{"compound": "clean (111) facet of Cu", "system": "bis(ethylcyclopentadienyl)ruthenium adsorbed on a full inhibitor layer of 1,3-diisopropylimidazol-2-ylidene (bound by IiPr → IiPr*; 1.3 per nm²), less one molecule per cell,, lateral cell area: 1.48 nm²", "method": "rev-vdW-DF2//r2SCAN+rVV10", "remark": "not checked against measurements", "molecular adsorption energy, E(surface + molecule) − E(surface) − E(molecule) [eV]": -1.03}
{"compound": "amorphous Al₂O₃ with a surface F density of 7.2 nm⁻²", "system": "reaction [C6H6N]H* + Hf(NMe2)4 → [C6H6N]Hf(NMe2)3* + HNMe2 (Hf(NMe2)4 = tetrakis(dimethylamido)hafnium) at a full inhibitor layer of aniline (bound by aniline → aniline*; 0.9 per nm²), lateral cell area: 1.11 nm²", "method": "optB88-vdW//r2SCAN+rVV10", "remark": "not checked against measurements; one patch of a glass that a learned potential made; the slab has a lower form", "adsorbed-product state energy with respect to the isolated reactants [eV]": -1.73, "net reaction energy with reactants and products at infinite separation [eV]": -0.73}
{"compound": "H-terminated Si(100)-(2×1), one H per surface dimer atom", "system": "reaction Si-H* + Mo(NtBu)2(NMe2)2 → Si-(Mo(NtBu)2(NMe2)2·H)* (Mo(NtBu)2(NMe2)2 = bis(tert-butylimido)bis(dimethylamido)molybdenum), lateral cell area: 2.36 nm²", "method": "optB88-vdW//r2SCAN+rVV10", "remark": "not checked against measurements", "adsorbed-product state energy with respect to the isolated reactants [eV]": -0.55}
{"compound": "clean (110) facet of W", "system": "reaction Mo(MeCp)(CO)2(NO) → O* + C8H7MoNO2* (Mo(MeCp)(CO)2(NO) = dicarbonyl(methylcyclopentadienyl)(nitrosyl)molybdenum) at a full inhibitor layer of butanethiol (bound by BuSH → C4H9S* + ½ H2; 6.1 per nm²), less one molecule per cell,, lateral cell area: 1.48 nm²", "method": "r2SCAN+rVV10", "remark": "not checked against measurements; from a constrained structure, not a true saddle; the inhibitors move aside, over an unknown barrier; the reference layer relaxed to a lower form; the top may be a constrained point on the way into the layer", "E_TS relative to the separated reactants [eV]": 1.03}
{"compound": "a-Si₃N₄ with 4.3 F/nm² and 4.3 NH/nm²", "system": "reaction N-H* + Ru(EtCp)2 → N-Ru(EtCp)* + EtCpH (Ru(EtCp)2 = bis(ethylcyclopentadienyl)ruthenium), surface cell area 1.16 nm², p = 10 Pa", "method": "transition-state theory on optB88-vdW//r2SCAN+rVV10", "remark": "r2SCAN+rVV10 missed its lab check on sticking probabilities; crowded by its periodic images; its edge-sharing tetrahedra may be unusually reactive; one patch of a glass that a learned potential made; the slab has a lower form", "Arrhenius activation energy of the reaction from the adsorbed state at 250 °C [eV]": 2.31, "log10 k_fwd (k_fwd in s⁻¹, adsorbed reactant) at 250 °C": -9.4, "log10(r_fwd / s⁻¹) per site at 250 °C, reverse reaction neglected": -13.3}
{"compound": "clean (0001) facet of Co", "system": "reaction MoO2Cl2 → MoOCl2* + O* at a full inhibitor layer of butylphosphonic acid (bound by BuPO3H2 → PC4H10O3* + ½ H2; 5.4 per nm²), less one molecule per cell,, lateral cell area: 1.47 nm²", "method": "rev-vdW-DF2//r2SCAN+rVV10", "remark": "not checked against measurements; from a constrained structure, not a true saddle; the inhibitors move aside, over an unknown barrier; the top may be a constrained point on the way into the layer", "E_TS relative to the separated reactants [eV]": 0.38, "inhibitor-induced shift in transition-state energy (inhibited minus uninhibited surface, each at its best site) [eV]": 1.85}
{"compound": "amorphous HfO₂ film surface with an areal OH density of 6.7/nm²", "system": "tetrakis(dimethylamido)hafnium adsorbed on a full inhibitor layer of 1,2-ethanedithiol (bound by ethanedithiol + OH* → C2H5S2* + H2O; 3.3 per nm²), lateral cell area: 1.19 nm²", "method": "ωB97M-V//r2SCAN+rVV10", "remark": "not checked against measurements; one patch of a glass that a learned potential made", "molecular adsorption energy, E(surface + molecule) − E(surface) − E(molecule) [eV]": -1.01}
{"compound": "clean (0001) facet of Ru", "system": "reaction RuO4 → RuO3* + O* at a full inhibitor layer of (dimethylamino)dimethyl(octyl)silane (bound by SiMe2(nOct)(NMe2) → SiC12H28N* + ½ H2; 1.9 per nm²), less one molecule per cell,, lateral cell area: 1.57 nm²", "method": "rev-vdW-DF2//r2SCAN+rVV10", "remark": "not checked against measurements; the reference layer relaxed to a lower form", "E_TS relative to the separated reactants [eV]": -4.34, "inhibitor-induced shift in transition-state energy (inhibited minus uninhibited surface, each at its best site) [eV]": 0.20}
{"compound": "bare TiN(100)", "system": "Mo(CO)6 adsorbed on a full inhibitor layer of CF3COOH (bound by CF3COOH → C2O2F3* + ½ H2; 5.6 per nm²), less one molecule per cell,, 1.78 nm² cell, gas at 10 Pa", "method": "transition-state theory on r2SCAN+rVV10", "remark": "not checked against measurements; with estimated vibrations", "log10 of the equilibrium fractional coverage of the molecular (non-dissociated) precursor state at 250 °C, ignoring its reactions": -6.1}
{"compound": "clean (110) facet of Mo", "system": "reaction [C6H12BO2]* + MoO2Cl2 → Cl* + [C6H12BO2]MoO2Cl* at a full inhibitor layer of pinacolborane (bound by HBpin → BC6H12O2* + ½ H2; 2.6 per nm²), lateral cell area: 1.54 nm²", "method": "r2SCAN+rVV10", "remark": "not checked against measurements", "adsorbed-product state energy with respect to the isolated reactants [eV]": -4.12}
{"compound": "methylated amorphous SiO₂ as a model for SiOCH, with 2.8 Si–CH₃ nm⁻² and 1.4 OH nm⁻²", "system": "reaction C2H3O2* + N2H4 → AcOH + NHNH2* at a full inhibitor layer of acetic acid (bound by AcOH + OH* → C2H3O2* + H2O; 0.7 per nm²), lateral cell area: 1.45 nm²", "method": "r2SCAN+rVV10", "remark": "this method missed its lab check on layers' densities and losses; a higher saddle may lie on the way; one patch of a glass that a learned potential made; the slab may have a lower form", "barrier height measured from the adsorbed state [eV]": 0.80, "E_TS relative to the separated reactants [eV]": 0.23}
{"compound": "disordered RuO2 layer on Ru(0001), with 3.8 OH per nm² (a model of ruthenium's native oxide)", "system": "reaction RuCp2 → Ru(C5H5)* + C5H5* (RuCp2 = bis(cyclopentadienyl)ruthenium), 1.57 nm² cell, gas at 10 Pa", "method": "transition-state theory on rev-vdW-DF2//r2SCAN+rVV10", "remark": "this method missed its lab check on sticking probabilities; a lower path may exist; a structure isn't fully relaxed; its electronic state is in doubt; one patch of a glass that a learned potential made; the saddle may be that of another motion", "Arrhenius activation energy of the reaction from the adsorbed state at 250 °C [eV]": 1.59, "log10 k_fwd (k_fwd in s⁻¹, adsorbed reactant) at 250 °C": -1.6, "log10(k_rev/s⁻¹) at 250 °C": 4.9, "log10(r_fwd / s⁻¹) per site at 250 °C, reverse reaction neglected": -6.6}
{"compound": "distorted cubic TaN(100), bare", "system": "reaction Hf(NEtMe)4 → C12H31HfN4* + H* (by C-H scission, on the surface's metal atoms; Hf(NEtMe)4 = tetrakis(ethylmethylamido)hafnium), lateral cell area: 1.54 nm²", "method": "r2SCAN+rVV10", "remark": "a structure isn't fully relaxed; the ideal slab's distortion is peculiar to this cell", "q_Bader of the reacting Ta atom at the transition state [e]": 1.80, "q_Bader of the reacting C atom at the transition state [e]": 0.12, "q_Bader of the reacting H atom at the transition state [e]": -0.19}
{"compound": "Cu2O(100) with 5.6 bridging OH per nm² (a model of copper's native oxide), carrying the product of O-H* + CoCp2 → O-Co(C5H5)* + CpH", "system": "reaction Co(C5H5)* + H2 → CoH(C5H5)* + H* (with that H on an atom that held the fragment), surface cell area 1.43 nm², p = 10 Pa", "method": "transition-state theory on r2SCAN+rVV10", "remark": "not checked against measurements; a bond of the adsorbed molecule is much longer than in the gas; a spin crossing wasn't calculated; the precursor's own reaction is doubtful; the product can fall back, so it assumes a further step that takes 1 s", "log10 of the site-normalized net reaction rate in s⁻¹ at 150 °C, with competing channels neglected": -7.1, "log10 of the site-normalized net reaction rate in s⁻¹ at 250 °C, with competing channels neglected": -5.8, "log10 of the site-normalized net reaction rate in s⁻¹ at 350 °C, with competing channels neglected": -6.4, "log10 of the site-normalized net reaction rate in s⁻¹ at 450 °C, with competing channels neglected": -7.0}
{"compound": "wurtzite ZnO(0001) surface hydroxylated with 5.6 OH/nm² at bridging sites", "system": "reaction MoO2Cl2 → MoO2Cl* + Cl* at a full inhibitor layer of (dimethylamino)trimethylsilane (bound by SiMe3(NMe2) + H* → SiC3H9* + C2H7N; 2.8 per nm²), lateral cell area: 1.44 nm²", "method": "r2SCAN+rVV10", "remark": "not checked against measurements; a product has no bond to the surface, and might desorb; a surface atom is drawn up, over an unknown barrier; the polar slab has an unscreened field", "adsorbed-product state energy with respect to the isolated reactants [eV]": -0.72}
{"compound": "bare (010) surface plane of NiSi (Pnma indexing, shortest cell edge along b)", "system": "reaction [C6H5N]H* + Ru(EtCp)2 → [C6H5N]Ru(EtCp)* + EtCpH (Ru(EtCp)2 = bis(ethylcyclopentadienyl)ruthenium) at a full inhibitor layer of aniline (bound by aniline → C6H6N* + H*; 2.7 per nm²), less one molecule per cell,, lateral cell area: 1.13 nm²", "method": "rev-vdW-DF2//r2SCAN+rVV10", "remark": "not checked against measurements; from a constrained structure, not a true saddle; the slab has a lower form", "E_TS relative to the separated reactants [eV]": 2.90}